CaTi₂N₃ in Immm
functional: DFT-r2SCAN
E_form: -1.7 eV atom⁻¹

CaGaIrO₆ in P3̄1c
functional: DFT-r2SCAN
E_form: -1.6 eV atom⁻¹